Calculated properties

Crystal, Symmetry, Case, Functional, Remark, Substitution energy E_sub [eV]
Nb5Ta2TiC4, P3m1, "Sc_Ti, on 1 of 4 sublattice sites", r²SCAN, -, 0.73
Ni3Cs2S4, P63/mmc, "Bi_Ni, on 1 of 12 sublattice sites", MACE-MPA-0 (machine-learned potential), -, 1.84
Al4Ga4Te3Se5, P3m1, "Sb_Se (site 2 of 5), on 1 of 20 sublattice sites", r²SCAN+D3(BJ), -, 2.36
Ni4Ti3As4, I-42m, "P_As (site 2 of 2), on 1 of 12 sublattice sites", r²SCAN, -, -0.34
Ti6Pb2O, P-3m1, "In substituting for Pb, 1 in 6", TM, doubtful: it includes the strain energy of another functional's geometry, -0.33
Ga4SnSb2Se, I-42m, "S substituting for Sb, 1 in 8", MS0, doubtful: it includes the strain energy of another functional's geometry, -0.05
Y3Ca, P-6m2, "Sr_Y (next to 12 Y), on 1 of 27 sublattice sites", PBEsol, -, 0.78
Al2PtIrMg4, P-6m2, "Zn_Pt, on 1 of 4 sublattice sites", PBEsol, -, 2.15
orthorhombic potassium niobium oxide, -, "Ru_Nb, on 1 of 8 sublattice sites", WC, doubtful: it includes the strain energy of another functional's geometry, 6.90
ZnCd3S4, P-4m2, "Hg_Cd (site 2 of 2), on 1 of 12 sublattice sites", LDA, doubtful: it includes the strain energy of another functional's geometry, 0.60
GeCu2O4, C2/c, "F_O, on 1 of 16 sublattice sites", mBEEF, doubtful: it includes the strain energy of another functional's geometry, -0.28
modified-fluorite ruthenium(IV) oxide, -, "S_O, on 1 of 32 sublattice sites", TM, doubtful: it includes the strain energy of another functional's geometry, 2.32
ZnCdGeO4, Imma, "Hg_Zn, on 1 of 4 sublattice sites", PBEsol, -, 2.88
PdAu6Sn, P-6m2, "Al substituting for Sn, 1 in 6", PET-MAD-S 1.6 (machine-learned potential), -, -0.80
Ga6Rh4Y, P-6m2, "Fe_Rh (10-fold site), on 1 of 12 sublattice sites", PBEsol, -, 1.56
L21 GaCo2Ti, -, "Sc_Ti, on 1 of 8 sublattice sites", r²SCAN, -, 0.62
CoTaGe, F-43m, "Ni_Co, on 1 of 8 sublattice sites", BEEF-vdW, -, 0.84
AlTi2C MAX phase, P63/mmc, "Co_Ti, on 1 of 16 sublattice sites", PET-OMat-S (machine-learned potential), -, 1.92
Hf2PbBaO6, Amm2, "In_Hf, on 1 of 6 sublattice sites", r²SCAN+rVV10, doubtful: it includes the strain energy of another functional's geometry, 8.06
rutile-type iridium dioxide, -, "Zr_Ir, on 1 of 8 sublattice sites", PET-OMat-S (machine-learned potential), -, -6.93
Cu5Mo, P4/mmm, "Au_Cu (site 2 of 3), on 1 of 45 sublattice sites", SG4, doubtful: it includes the strain energy of another functional's geometry, -0.06
ZnAu3Ba4, Pmm2, "In_Zn, on 1 of 4 sublattice sites", LDA, doubtful: it includes the strain energy of another functional's geometry, -0.63
Cs2AgBiBr6 (CABB), I4/mmm, "Te_Br, on 1 of 18 sublattice sites", LAK, doubtful: it includes the strain energy of another functional's geometry, 2.53
RuTaBa2O6, P4/mmm, "N_O (next to 2 Ta), on 1 of 24 sublattice sites", optB86b-vdW, doubtful: it includes the strain energy of another functional's geometry, 3.49